Calculated properties

According to HSE06 on r²SCAN geometries, an O atom (bonded to 1 In and 2 Ga; 3.36 Å from the defect) at interstitial H (charge -1; as H on metal; nearest metals Ga at 1.7 Å, Ga at 2.0 Å, Zn at 2.9 Å, Ga at 2.9 Å and Ga at 3.4 Å) in underdense amorphous InGaZnO4 of density 5.53 g/cm³ (remark: such values missed their lab check; a learned potential made the glass; usually not the lowest form at this charge; includes a lasting rearrangement of the glass) has a ¹⁷O quadrupole coupling C_Q (eQV_zz/h) of 4.80 MHz.